amorphous InGaZnO4 (cooled at 3 K/ps), O atom (bonded to 1 In and 2 Ga; 3.18 Å from the defect) at an O vacancy (charge 0; the missing O was bonded to 3 In; nearest metals In at 1.7 Å, In at 2.1 Å, In at 2.4 Å, Ga at 2.9 Å and Ga at 3.5 Å) by HSE06 on r2SCAN geometries (remark: such values missed their lab check; a learned potential made the glass) -> quadrupole coupling C_Q of ¹⁷O 5.15 MHz
amorphous In-Zn-O with In:Zn = 1:3, O atom (neighbours Zn at 1.84 Å (which has 3 O), Zn at 1.92 Å (4 O), Zn at 2.01 Å (4 O), Zn at 2.12 Å (5 O); 2.83 Å from the defect) at an O vacancy (charge +2; the missing O was bonded to 2 In and 1 Zn; nearest metals In at 2.3 Å, Zn at 2.3 Å, In at 2.7 Å, Zn at 2.8 Å and Zn at 2.9 Å) by r2SCAN meta-GGA (remark: such values missed their lab check; a learned potential made the glass) -> quadrupole coupling C_Q of ¹⁷O 2.77 MHz, field-gradient asymmetry η 0.14
amorphous phase of In-Ga-Zn-O with 1:3:6 cation stoichiometry, O atom (bonded to 2 Ga and 1 Zn; 3.07 Å from the defect) at interstitial H (charge -1; as H on metal; nearest metals Zn at 1.7 Å, In at 1.9 Å, Zn at 2.8 Å, Zn at 2.9 Å and Zn at 3.2 Å) by r2SCAN meta-GGA (remark: such values missed their lab check; a learned potential made the glass; usually not the lowest form at this charge) -> quadrupole coupling C_Q of ¹⁷O 5.87 MHz, field-gradient asymmetry η 0.54
amorphous In-Ga-Zn oxide (In:Ga:Zn = 5:1:6), O atom (bonded to 4 In; 3.74 Å from the defect) at interstitial H (charge +1; as a hydroxyl; nearest metals In at 2.6 Å, In at 2.6 Å, In at 2.7 Å, In at 2.8 Å and Zn at 3.5 Å) by r2SCAN meta-GGA (remark: such values missed their lab check; a learned potential made the glass; includes a lasting rearrangement of the glass) -> quadrupole coupling C_Q of ¹⁷O 2.18 MHz, field-gradient asymmetry η 0.29
amorphous phase of In-Ga-Zn-O with 1:1:2 cation stoichiometry, O atom (bonded to 3 In and 1 Zn; 1.96 Å from the defect) at an O vacancy (charge +2; the missing O was bonded to 3 In and 1 Zn; nearest metals In at 2.1 Å, In at 2.2 Å, Zn at 2.4 Å, In at 2.8 Å and Zn at 3.5 Å) by HSE06 on r2SCAN geometries (remark: such values missed their lab check; a learned potential made the glass; includes a lasting rearrangement of the glass) -> quadrupole coupling C_Q of ¹⁷O -3.82 MHz
amorphous In-Ga-Zn oxide (In:Ga:Zn = 3:1:2), O atom (bonded to 2 In and 1 Zn at 1.88 to 2.07 Å), defect-free, quenched sample 4 by r2SCAN with semicore states (remark: such values missed their lab check; a learned potential made the glass) -> quadrupole coupling C_Q of ¹⁷O 5.05 MHz
amorphous In-Ga oxide (In:Ga = 3:1), O atom (bonded to 3 In and 1 Ga; 3.90 Å from the defect) at interstitial H (charge -1; as H on metal; nearest metals Ga at 1.5 Å, Ga at 3.0 Å, In at 3.0 Å, Ga at 3.1 Å and Ga at 3.2 Å) by HSE06 on r2SCAN geometries (remark: such values missed their lab check; a learned potential made the glass; usually not the lowest form at this charge) -> quadrupole coupling C_Q of ¹⁷O 1.84 MHz
amorphous Ga-Zn-O with Ga:Zn = 2:1, O atom (bonded to 1 Ga and 2 Zn at 1.82 to 1.94 Å), defect-free, quenched sample 2 by r2SCAN meta-GGA (remark: such values missed their lab check; a learned potential made the glass) -> quadrupole coupling C_Q of ¹⁷O 5.39 MHz, field-gradient asymmetry η 0.13